DFT results

According to crystal optics for second-harmonic generation (r²SCAN's bands, shifted to HSE06's gap), YAgTe2 (P3m1) (wavelength: 10600) has a walk-off of the best phase-matched direction at 10600 nm of 1.4 degrees, a birefringence at 10600 nm of 0.062 and a shortest phase-matched harmonic of 1067 nm.